{"compound": "W5Si3", "space_group": "I4/mcm, no. 140", "system": "(110) slab, a half layer of Si termination above 2 W", "method": "r²SCAN", "work function Φ [eV]": 4.8}
{"compound": "Ta3GaC2", "space_group": "P63/mmc", "system": "dilute Ti solute", "method": "r²SCAN", "remark": "it replaces Ta", "ΔH_sol at saturation [eV]": -0.18, "volume difference relative to the pure host [Å³ per solute atom]": -1.8}